Calculations on Co at an interstitial site in molybdenum monocarbide (MoC) (P-6m2, no. 187) with DFT-r2SCAN yield a Bader charge of Co of -0.15 e, a magnetic moment of Co of 0.0 μB, a relaxation volume of 13.2 Å³, a shortest Co-C distance of 1.83 Å and a shortest Co-Mo distance of 2.32 Å.
With r2SCAN ΔSCF, we obtain for a Ga atom (neighbours O at 1.83, 1.85 and 1.89 Å; H at 1.61 Å; nearest metal Ga at 2.98 Å; 1.61 Å from the defect) at an O vacancy holding one H (charge +1; as H on metal; the missing O was bonded to 1 In, 2 Ga and 1 Zn; nearest metals Ga at 1.8 Å, In at 2.0 Å, Ga at 2.5 Å, Zn at 2.6 Å and Ga at 3.7 Å) in amorphous oxide with a metal composition of In:Ga:Zn = 1:2:1 (remark: not checked against measurements; a learned potential made the glass; without the cell's charged background, about 0.2 eV higher per unit of positive charge) a core-level Ga 2p binding-energy shift (relative to its element's mean in the defect-free film) of -0.08 eV.
With CCSD(T)//ωB97X-D3(BJ), we obtain for the gas-phase dissociative ionization e⁻ + ScHCl2 → ScHCl⁺ + Cl + 2 e⁻ (remark: not checked against measurements) a thermochemical threshold energy at 0 K of 12.26 eV.
Calculations on the aqueous half-reaction [Mn(OH)3(H2O)3] + H⁺ + e⁻ ⇌ [Mn(OH)2(H2O)3] + H2O with ωB97M-V/SMD//B3LYP-D4 with no outer waters (remark: this method missed its lab check; the method's mean absolute error on like measurements is 0.49 V) yield a standard reduction potential vs SHE of 0.72 V.
Calculations on an O atom (neighbours In at 2.13 Å (which has 6 O), In at 2.20 Å (6 O), In at 2.25 Å (6 O), In at 2.30 Å (6 O)) in amorphous oxide with a metal composition of In:Ga:Zn = 5:1:6 (lower-energy rearrangement of defect-free quenched sample 3, with a broadening of 1 eV, photon energies calibrated to the peak measured for ZnO) with LAK with a full core hole on r2SCAN geometries (remark: not checked against measurements; a learned potential made the glass) yield a peak cross-section of the O K-edge absorption (1st of 3 peaks) of 1.12 Mb, a peak cross-section of the O K-edge absorption (2nd of 3 peaks) of 0.69 Mb and a peak cross-section of the O K-edge absorption (3rd of 3 peaks) of 0.79 Mb.
Calculations on interstitially incorporated Na in H-containing amorphous SiOCN (11% H) (charge state +1, EF at midgap, averaged over the lowest-energy site of each cell) with r2SCAN+rVV10 on r2SCAN geometries (remark: not checked against measurements; the glass is a bond-switching model; the glass settled further in some cells) yield a solution energy (against bulk Na) of -1.52 eV and a solution energy (against a free Na atom) of -2.65 eV.
With r2SCAN+rVV10, we obtain for a free-standing β-Ga2O3 (100) slab (C2/m phase) with 6 cation layers (orientation referred to a 12.2 Å × 3.0 Å × 5.8 Å cell, 2×1 periodic cell, after adsorption of 4 H2O per 35 Å² on each face) (remark: not checked against measurements) an effective coordination number in cation layer 1 (counted from the surface, mean of both faces) of 4.7, an effective coordination number in cation layer 2 (counted from the surface, mean of both faces) of 4.9 and an effective coordination number in cation layer 3 (counted from the surface, mean of both faces) of 4.9.
With HSE06 on r2SCAN geometries, we obtain for an O atom (bonded to 4 In; 3.88 Å from the defect) (the higher in coupling of 2 such) at interstitial H (charge -1; as a hydroxyl; nearest metals In at 2.6 Å, In at 2.7 Å, In at 2.8 Å, In at 2.9 Å and In at 3.0 Å) in amorphous-phase In2O3 (remark: such values missed their lab check; a learned potential made the glass; metals trap two of the electrons, and in HSE06 such forms are almost never as stable as charge +1; includes a lasting rearrangement of the glass) a quadrupole coupling C_Q of ¹⁷O of -2.20 MHz.
Calculations on the reaction BH2* → BH* + H* (decomposition of an adsorbed fragment; the group's H moves to a surface C atom that is bonded to its site) at two bonded surface atoms (Si-BH2 and bare C) on otherwise H-covered 4H-SiC(11-20) (1.07 nm² cell) with ωB97M-V//r2SCAN+rVV10 with a CCSD(T) cluster correction (remark: not checked against measurements; other bonds change too; the initial surface has a lower form; the surface rearranged as it relaxed) yield a reaction energy of -0.07 eV.
Calculations on the band of the antisymmetric deformation of CH3 bonded to Si (mixed with the umbrella of CH3 bonded to N; 6 modes per cell) at the reacting site after the step SiMe3(NMe2) → SiMe3* + NMe2* on clean silicon (100) surface with p(2×2) dimer buckling (simulation cell of 1.2 nm²) with r2SCAN+rVV10 (remark: the product may have lower forms) yield a harmonic wavenumber of the band's lowest mode of 1420 cm-1 and a harmonic wavenumber of the band's highest mode of 1445 cm-1.
Calculations on gaseous TaS2⁻ (singlet, anion of: tantalum disulfide) with r2SCAN-D4//ωB97X-D3(BJ) yield an electronic energy of the triplet relative to the singlet of 0.10 eV.
With HSE06 on r2SCAN geometries, we obtain for an O atom (bonded to 1 In, 1 Ga and 1 Zn at 1.85 to 2.08 Å) (the higher in coupling of 2 such) in amorphous oxide with a metal composition of In:Ga:Zn = 3:1:2 (defect-free quenched configuration #6) (remark: such values missed their lab check; a learned potential made the glass) a quadrupole coupling C_Q of ¹⁷O of 5.32 MHz.